Computed values

antipolar orthorhombic (Pbca) HfO2 doped with 6.25 cat.% Sn, +2% biaxial strain relative to the polar phase's (111) plane, lowest-energy orientation for this phase, one Hf30Sn2O64 SQS cell
functional: LDA
remark: not checked against measurements
shortest edge of the pseudocubic cell: 5.005 Å
middle edge of the pseudocubic cell: 5.040 Å
longest edge of the pseudocubic cell: 5.221 Å

tetragonal (P42/nmc) HfO2 with Pr on 18.8% of the cation sites and compensating vacancies on 4.69% of the O sites, stress-free, one quasi-random Hf26Pr6O61 cell
functional: r2SCAN+rVV10
remark: not checked against measurements; the tetragonal cell is distorted, and is tetragonal only on average; nearer to cubic than to tetragonal
shortest edge of the pseudocubic cell: 5.153 Å
middle edge of the pseudocubic cell: 5.164 Å
longest edge of the pseudocubic cell: 5.188 Å

cerium-doped ZrO2 in the polar Pca2_1 phase, Ce on 6.25% of cation sites, +2% biaxial strain relative to the polar phase's (001) plane, lowest-energy orientation for this phase, one Zr30Ce2O64 SQS cell
functional: LDA
remark: not checked against measurements
shortest edge of the pseudocubic cell: 4.973 Å
middle edge of the pseudocubic cell: 5.144 Å
longest edge of the pseudocubic cell: 5.334 Å

antipolar orthorhombic Pbca Hf0.75Zr0.25O2 with a scandium cation fraction of 12.5% and a compensating oxygen-vacancy concentration of 3.12% of O sites, relaxed lattice parameters and positions (zero stress), one Hf21Zr7Sc4O62 SQS, no configurational averaging
functional: r²SCAN
remark: not checked against measurements
shortest edge of the pseudocubic cell: 5.027 Å
middle edge of the pseudocubic cell: 5.099 Å
longest edge of the pseudocubic cell: 5.207 Å

Hf0.25Zr0.75O2 with the monoclinic P21/c structure, Ba acceptors on 3.12% of the cation sublattice, O-site vacancies (1.56%) providing charge compensation, relaxed lattice parameters and positions (zero stress), one Zr24Hf7BaO63 SQS, no configurational averaging
functional: LDA
remark: not checked against measurements
shortest edge of the pseudocubic cell: 5.075 Å
middle edge of the pseudocubic cell: 5.199 Å
longest edge of the pseudocubic cell: 5.237 Å

antipolar orthorhombic (Pbca) Hf0.5Zr0.5O2 doped with 6.25 cat.% Sn, +2% biaxial strain relative to the polar phase's (111) plane, lowest-energy orientation for this phase, one Hf15Zr15Sn2O64 SQS cell
functional: r²SCAN
remark: not checked against measurements
shortest edge of the pseudocubic cell: 5.078 Å
middle edge of the pseudocubic cell: 5.119 Å
longest edge of the pseudocubic cell: 5.298 Å

tetragonal (P42/nmc) ZrO2 with Ge on 6.25% of the cation sites and Sn on 6.25% of the cation sites, stress-free, one quasi-random Zr28Ge2Sn2O64 cell
functional: r²SCAN
remark: not checked against measurements
shortest edge of the pseudocubic cell: 5.073 Å
middle edge of the pseudocubic cell: 5.081 Å
longest edge of the pseudocubic cell: 5.269 Å

antipolar orthorhombic Pbca ZrO2 with a neodymium cation fraction of 6.25% and a compensating oxygen-vacancy concentration of 1.56% of O sites, -2% biaxial strain relative to the polar phase's (001) plane, lowest-energy orientation for this phase, one Zr30Nd2O63 SQS cell
functional: r2SCAN+rVV10
remark: not checked against measurements
shortest edge of the pseudocubic cell: 4.982 Å
middle edge of the pseudocubic cell: 5.189 Å
longest edge of the pseudocubic cell: 5.293 Å

polar orthorhombic (Pca21) ZrO2 with Zn on 3.12% of the cation sites and compensating vacancies on 1.56% of the O sites, clamped to the polar phase's (111) plane at +2% biaxial strain, in its own lowest orientation, one quasi-random Zr31ZnO63 cell
functional: GGA-PBEsol
remark: not checked against measurements
shortest edge of the pseudocubic cell: 5.090 Å
middle edge of the pseudocubic cell: 5.109 Å
longest edge of the pseudocubic cell: 5.304 Å

HfO2:Gd,F (P21/c monoclinic) with 12.5% cation-site Gd and 6.25% anion-site F, relaxed lattice parameters and positions (zero stress), one Hf28Gd4O60F4 SQS, no configurational averaging
functional: LDA
remark: not checked against measurements
shortest edge of the pseudocubic cell: 5.122 Å
middle edge of the pseudocubic cell: 5.171 Å
longest edge of the pseudocubic cell: 5.268 Å

yttrium-doped antipolar orthorhombic Pbca HfO2 with 6.25% of cation sites taken by Y, 1.56% of O sites vacant for charge compensation and dopants filling consecutive adjacent cation planes normal to the polar-phase c axis, no external stress, supercell composition Hf30Y2O63
functional: GGA-PBEsol
shortest edge of the pseudocubic cell: 5.009 Å
middle edge of the pseudocubic cell: 5.073 Å
longest edge of the pseudocubic cell: 5.227 Å

polar orthorhombic (Pca21) HfO2 with Gd on 6.25% of the cation sites and compensating vacancies on 1.56% of the O sites, clamped to the polar phase's (111) plane at -1% biaxial strain, in its own lowest orientation, one quasi-random Hf30Gd2O63 cell
functional: r2SCAN+rVV10
remark: not checked against measurements
shortest edge of the pseudocubic cell: 5.020 Å
middle edge of the pseudocubic cell: 5.068 Å
longest edge of the pseudocubic cell: 5.223 Å

non-polar orthorhombic Hf0.5Zr0.5O2 (space group Pbcn) co-doped with 6.25 cat.% Sr and 12.5 cat.% Ta, relaxed lattice parameters and positions (zero stress), one Hf13Zr13Ta4Sr2O64 SQS, no configurational averaging
functional: GGA-PBEsol
remark: not checked against measurements
shortest edge of the pseudocubic cell: 4.974 Å
middle edge of the pseudocubic cell: 5.193 Å
longest edge of the pseudocubic cell: 5.627 Å

tetragonal-phase ZrO2 with space group P42/nmc, on a (101) polar-phase template at +3% epitaxial strain, each phase in its own minimum-energy orientation
functional: GGA-PBEsol
remark: not checked against measurements; the tetragonal cell is distorted, and is tetragonal only on average
shortest edge of the pseudocubic cell: 5.060 Å
longest edge of the pseudocubic cell: 5.209 Å

La-doped polar orthorhombic HfO2 (Pca2₁) with La on 12.5% of cation sites and charge-compensating vacancies on 3.12% of O sites, -2% biaxial strain relative to the polar phase's (001) plane, lowest-energy orientation for this phase, one Hf28La4O62 SQS cell
functional: r2SCAN+rVV10
remark: not checked against measurements
shortest edge of the pseudocubic cell: 4.992 Å
middle edge of the pseudocubic cell: 5.163 Å
longest edge of the pseudocubic cell: 5.312 Å

antipolar orthorhombic (Pbca) HfO2 with Al on 6.25% of the cation sites and W on 3.12% of the cation sites, stress-free, one quasi-random Hf29Al2WO64 cell
functional: r2SCAN+rVV10
remark: not checked against measurements
shortest edge of the pseudocubic cell: 4.963 Å
middle edge of the pseudocubic cell: 5.030 Å
longest edge of the pseudocubic cell: 5.190 Å